At the PBEsol+SOC level, Co4Al3Si (space group Im-3m) shows a density of states N(E) averaged over approximately E_F ± 0.4 eV of 0.523 states/eV per atom, a highest spin magnetic moment among all atomic sites of 0.366 μB and a largest absolute orbital contribution to an atom's magnetic moment of 0.012 μB.
At the GAM level, InGa3AlSb5 (space group No. 160) (-2% (0001) biaxial strain) (remark: without LO-TO splitting) shows a maximum zone-center phonon frequency (no LO-TO splitting) of 302 cm-1.